formula & symmetry & method & E_hull [meV atom⁻¹] & mass density [g/cm^3] & experiment \\
\hline
V3O7 & C2/c & r2SCAN+U & 1 & 3.59 & density = 3.61 g/cm³ \\